Simulation summary

Calculations on Sn2Ir2Cd [P-3m1] (+1% biaxial strain in the (0001) plane) with r2SCAN yield a relative change in the (0001) interplanar spacing of -0.936 %. Calculations on Hf3S2SeTe3 [R3] (-1% biaxial strain in the (0001) plane) with r2SCAN+D3(BJ) yield a relative change in the (0001) interplanar spacing of 0.487 %.